| Crystal | Symmetry | Functional | N_5d(E_F) of Au in states/(eV·Au atom) | N_3d(E_F) of Zn in states/(eV·Zn atom) | N_3p(E_F) of Al in states/(eV·Al atom) |
|---|---|---|---|---|---|
| intermetallic Au₇Zn₂Al₂ | Imm2, #44 | DFT-r2SCAN | 0.066 | 0.006 | 0.33 |